PET-OMat-S (machine-learned potential) gives Pb4FeRuTa2O12 (space group I4/mmm) a maximum zone-centre phonon frequency ω_max of the modelled cell of 856.6 cm^-1.

PBEsol+D3(BJ) predicts that zinc-blende CdS has a maximum zone-centre phonon frequency ω_max of the modelled cell of 299.4 cm^-1.

PET-OMat-S+D3(BJ) (machine-learned potential) gives ordered CdTe₀.₂₅Se₀.₇₅ (space group P-43m) a maximum zone-centre phonon frequency ω_max of the modelled cell of 177.5 cm^-1 and an excess enthalpy over a mechanical mixture of F-43m CdTe and F-43m CdSe of 8.935 meV per atom.

SevenNet-0 (machine-learned potential) predicts that GaAlAsP (space group I212121) has a maximum zone-centre phonon frequency ω_max of the modelled cell of 386.0 cm^-1 and an excess enthalpy over a mechanical mixture of P-4m2 GaAlP₂ and P-4m2 GaAlAs₂ of -4.642 meV per atom.

MACE-MPA-0 (machine-learned potential) gives La₂YNbO₇ (space group Ama2) a maximum zone-centre phonon frequency ω_max of the modelled cell of 802.8 cm^-1.

PET-OMat-S (machine-learned potential) predicts that HfTi₂VO₈ (space group P2) has a maximum zone-centre phonon frequency ω_max of the modelled cell of 795.1 cm^-1 and an excess enthalpy over a mechanical mixture of C222 Ti₃VO₈ and C222 Hf₃VO₈ of 6.577 meV per atom.

r²SCAN predicts that Mo₂WO₉ (space group P-3m1) has a maximum zone-centre phonon frequency ω_max of the modelled cell of 1032 cm^-1.

GGA-PBEsol predicts that Na₂WO₄ (space group Fd-3m) has a maximum zone-centre phonon frequency ω_max of the modelled cell of 923.5 cm^-1.

GGA-PBE predicts that ordered In₀.₅Ga₀.₅P₀.₅As₀.₅ (space group I2₁2₁2₁) has a maximum zone-centre phonon frequency ω_max of the modelled cell of 324.3 cm^-1 and an excess enthalpy over a mechanical mixture of P-4m2 In₂PAs and P-4m2 Ga₂PAs of 9.253 meV per atom.

PBE+D4 gives ordered Zn₀.₅Cd₀.₅O (space group P4/mmm) a maximum zone-centre phonon frequency ω_max of the modelled cell of 470.8 cm^-1.

WC predicts that CuAu-ordered In₀.₅Ga₀.₅Sb (space group P-4m2) has a maximum zone-centre phonon frequency ω_max of the modelled cell of 204.5 cm^-1 and an excess enthalpy over a mechanical mixture of F-43m InSb and F-43m GaSb of 14.28 meV per atom.

GGA-PBEsol gives Cu₃TaSe₂S₂ (space group Cmm2) a maximum zone-centre phonon frequency ω_max of the modelled cell of 406.7 cm^-1 and an excess enthalpy over a mechanical mixture of P-43m Cu₃TaS₄ and P-43m Cu₃TaSe₄ of -3.710 meV per atom.